First-principles data

| Crystal | Symmetry | Case | Theory | Result |
|---|---|---|---|---|
| Sn4S2SeTe | No. 6 | - | PBEsol | average bond length from Sn to its 2 closest atoms 2.702 angstrom |
| Sn2Pb2S2SeTe | No. 6 | 4 + 4 superlattice | PBEsol | average bond length from Sn to its 2 closest atoms 2.739 angstrom; average bond length from Pb to its 2 closest atoms 2.928 angstrom |